Task: estimate the HSE06 on r2SCAN geometries result for an O atom (bonded to 2 In and 2 Zn; 3.56 Å from the defect) at an O vacancy holding one H (charge -1; as H on metal; the missing O was bonded to 2 In and 2 Zn; nearest metals Zn at 1.9 Å, Zn at 2.0 Å, In at 2.2 Å, In at 2.4 Å and Zn at 3.3 Å) in amorphous In-Zn oxide (In:Zn = 1:2) (remark: such values missed their lab check; a learned potential made the glass; it may ionize in a larger cell; metals trap two of the electrons, and in HSE06 such forms are almost never as stable as charge +1).
Answer: quadrupole coupling C_Q of ¹⁷O -2.21 MHz

Task: estimate the DFT-r2SCAN result for an additional Ir atom in F-doped silica glass (SiOF) with 7% F (q = 0 e, averaged over the simulation cells) (remark: not checked against measurements; the glass is a bond-switching model).
Answer: barrier to migrate 10 Å from its lowest site 2.11 eV

Task: estimate the DFT-HSE06 result for free-standing 2H-MoSe2 monolayer with O replacing one Se atom and a neighbouring Se atom missing from the same plane (remark: such values missed their lab check).
Answer: transition level above valence band (+1/0) -0.15 eV, transition level below conduction band (+1/0) 2.13 eV, transition level relative to the vacuum level (+1/0) -5.87 eV, transition level above valence band (0/-1) 1.40 eV, transition level below conduction band (0/-1) 0.58 eV and transition level relative to the vacuum level (0/-1) -4.33 eV

Q: What does r2SCAN+rVV10 give for a surface Zr atom (bonded to 6 O, and to Cl of the adsorbate; 1.6 Å below the adsorbate-free surface's top heavy atom) beside reacted Cl2 (split into Cl (on Zr) and ClHO (with OH from the slab, on Zr)) on (-111)-oriented monoclinic ZrO2 after surface hydroxylation (4.5 × 10¹⁴ OH/cm² in bridging sites) (adsorbed at a surface density of 0.75 × 10¹⁴ per cm²) (remark: other products may be lower)?
A: The shortest bond length Zr-O is 2.01 Å, the longest bond length Zr-O is 2.30 Å and the bond length Zr-Cl (to the adsorbate) is 2.86 Å.

Task: estimate the PBE0-D3(BJ)//ωB97X-D3(BJ) result for the gas-phase dissociative ionization e⁻ + Cu(acac)(N2) → Cu(acac)⁺ + N2 + 2 e⁻ (acac: acetylacetonato) (remark: not checked against measurements; the double hybrid and the other functionals disagree).
Answer: thermochemical threshold energy at 0 K 8.31 eV

Q: What does HSE06 on r2SCAN geometries give for an In atom (bonded to 5 O at 2.09 to 2.36 Å) in amorphous 3:1:2 indium-gallium-zinc oxide (defect-free, melt-quenched sample 4) (remark: such values missed their lab check, which had only other elements; a learned potential made the glass)?
A: The quadrupole coupling C_Q of ¹¹⁵In is -254 MHz.

Task: estimate the one-shot HSE06 on r2SCAN+rVV10 orbitals and geometries result for a T-phase (P42/nmc) Hf0.5Zr0.5O2 (112) film with 8 layers of metal ions and vacuum on both sides (indexed with a = 3.6 Å, b = 3.6 Å, c = 5.2 Å, Hf and Zr on alternating planes, each surface with 1 added O in peroxide form per 37 Å²) (remark: not checked against measurements; the k-mesh can miss a band edge).
Answer: electron affinity (from the bulk band edge, mean of both faces) 2.26 eV

Q: What does PBEsol ΔSCF on r2SCAN+rVV10 geometries give for an Ir atom (bonded to 6 O) of gaseous tris(acetylacetonato)iridium (Ir(acac)3) (isolated molecule) (remark: its lab check passed, but lacked some of these elements; its calibration, in a metal, may not carry over; less sure for a transition metal in a compound)?
A: The core-level Ir 4f7/2 binding energy (from the vacuum level, calibrated to one measured line) is 67.12 eV.

Task: estimate the HSE06 ΔSCF on r2SCAN geometries result for a Zn–Ga defect pair (Zn_Si–Ga_Si) in Si (silicon) (charge -1, atom: Ga with 3 Si at 2.37 Å and 1 Zn at 2.88 Å, part of the defect) (remark: such values missed their lab check, which had only other elements; one k-point can split like atoms by about 0.3 eV; less sure, as charge may have moved towards the hole).
Answer: core-level Ga 2p binding-energy shift (relative to Ga on Si's site at charge -1) 0.89 eV

Task: estimate the r2SCAN+rVV10 result for N at the coincidence interface of Cu(111) with two sheets of graphene (1 solute atom/0.66 nm², supercell matching 12:13 surface cells, rotation θ = 16.1°, ε(graphene) = -1.5%, -1.5%) (remark: not checked against measurements; an idealized interface, with no sites tried inside the graphene).
Answer: free-surface segregation energy from an interstitial site in bulk Cu (negative if bound) (solute on the graphene fracture surface) 2.63 eV

Task: estimate the r2SCAN+rVV10 result for O vacancy close to the Si(001)/Si4O5N2 interface (1.9 Å into the amorphous Si4O5N2 from interface 1, total charge 0, reaction: Si-Si + H2 → Si-H + H-Si) (remark: one path at one site in one model; not checked against measurements).
Answer: forward barrier 1.77 eV, reverse barrier 2.11 eV and reaction energy (final less initial state) -0.34 eV

Q: What does RPBE//r2SCAN+rVV10 give for the reaction H(surface) + HF(g) → F(surface) + H2(g) on 4H-SiC(0001), with one H on each top Si atom, after replacing 1.0 H per nm² by F (0.98 nm² cell) (remark: r2SCAN+rVV10 missed its lab check on metals; on the hexagonally stacked one of this polytype's two terraces)?
A: The mean reaction energy (from zero up to this coverage) is -1.12 eV.

Q: What does r2SCAN-D4//ωB97X-D3(BJ) give for the gas-phase dissociative ionization e⁻ + Co(MeCp)H → Co(MeCp) + H⁺ + 2 e⁻ (remark: not checked against measurements)?
A: The thermochemical threshold energy at 0 K is 16.69 eV.

Task: estimate the r2SCAN ΔSCF on r2SCAN+rVV10 geometries result for a Cl atom (in BCl2; bonded to B; Cl-B 1.75 Å) of reacted BCl3 (split into BCl2 (on O) and Cl (on Al)) on a-Al2O3 with F coverage of 7.2 nm⁻² (adsorbed at a surface density of 0.90 × 10¹⁴ per cm²) (remark: not checked against measurements; one small patch, and a learned potential made the glass; the surface is metastable, as it has a lower form; other products may be lower).
Answer: core-level Cl 2p3/2 binding-energy shift (relative to Cl bonded to B in gaseous BCl3) -0.93 eV, initial-state part of the Cl 2p3/2 shift (relative to Cl bonded to B in gaseous BCl3) -0.17 eV and final-state (screening) part of the Cl 2p3/2 shift (relative to Cl bonded to B in gaseous BCl3) -0.76 eV

Task: estimate the a collision-limit estimate on ωB97M-V//PBE0-D3(BJ) result for the gas-phase reaction SiCl3(StBu) → SiCl3 + StBu (remark: not checked against measurements).
Answer: log10 of an upper bound on the high-pressure rate constant in s⁻¹ (200 °C) -21.1, log10 of an upper bound on the high-pressure rate constant in s⁻¹ (300 °C) -14.0 and log10 of an upper bound on the high-pressure rate constant in s⁻¹ (400 °C) -9.0

Task: estimate the ωB97X-D3(BJ) result for the abstraction reaction SiH(CH3)3 + O → Si(CH3)3 + OH in the gas phase.
Answer: Si-H distance (reacting bond in the first reactant) 1.49 Å, Si-H Mayer bond order (reacting bond in the first reactant) 0.94 and Hirshfeld charge on the Si in the first reactant 0.36 e

Q: What does transition-state theory on r2SCAN+rVV10 give for one HF molecule in hydrogenated amorphous silicon carbonitride (a-SiCN:H, 39 at.% H, Si36N22C28H54 cell) (diffusion bottleneck in a single cell, its center 2.38 Å from the closest atom of the guest-free glass, closest contact d(H···H) = 1.96 Å) (remark: not checked against measurements; the glass is a bond-switching model; for the intact gas, which may also react with the glass; the barrier is only a lower bound for its path; the top is approximate, as no saddle converged; uncertain by an order of magnitude or more; a real film may be far more permeable)?
A: The log10 of the permeability in mol/(m s Pa) (that cell's, dilute gas, 200 °C) is -11.0 and the log10 of the permeability in mol/(m s Pa) (that cell's, dilute gas, 400 °C) is -11.6.

Q: What does DFT-HSE06 give for complex of one oxygen vacancy and 2 fluorine atoms near the a-HfO2/a-InGa3Zn2O8 interface (within non-crystalline HfO2, 2.0 Å from interface no. 1) (remark: one site in one model; a metastable level; this method missed its lab check)?
A: The transition level above valence band of amorphous InGa3Zn2O8 (+1/0) is 1.44 eV.

Task: estimate the DFT-PBEsol result for Co/Au(111) (single adatom) (remark: the same calculation in r2SCAN+rVV10 missed its lab check on barriers).
Answer: hopping diffusion barrier in the easiest direction 0.115 eV

Q: What does PBE0-D3(BJ)//ωB97X-D3(BJ) give for the gas-phase dissociative electron attachment e⁻ + IrCp(C2Me2) → IrCp⁻ + MeC≡CMe (C2Me2: 2-butyne) (remark: not checked against measurements)?
A: The thermochemical threshold energy at 0 K is 3.35 eV.

Task: estimate the DFT-r2SCAN result for the (311) surface of Al (aluminum) (Fm-3m) (15.6 Å thick slab, relaxed (1×1) surface, cleaved between atomic layers 1.20 Å apart, Al atom 2.38 Å below the topmost atom).
Answer: outward displacement from the bulk site -0.06 Å, lateral displacement from the bulk site 0.01 Å, Bader charge -0.05 e and shortest Al-Al distance 2.78 Å

Q: What does RPBE//rev-vdW-DF2 give for AlHCp adsorbed on Al-terminated RuAl(100) (remark: the same calculation in rev-vdW-DF2 missed its lab check)?
A: The formation energy (against Al(s), CH4(g) and H2(g)) is 6.39 eV.

Q: What does PBE0-D3(BJ)//ωB97X-D3(BJ) give for dissociative ionization of gaseous W(CO)4(OH2) to W(CO)4⁺ + H2O + 2e⁻ by electron impact (remark: not checked against measurements)?
A: The thermochemical threshold energy at 0 K is 9.36 eV.

Task: estimate the r2SCAN+rVV10 result for HfO2 with the monoclinic P21/c crystal structure (epitaxially strained to the (001) plane of the polar phase at 0% biaxial strain, in its own lowest-energy orientation).
Answer: effective coordination number of Hf 6.7, mean bond length of Hf 2.125 Å, effective coordination number of O 3.4 and mean bond length of O 2.126 Å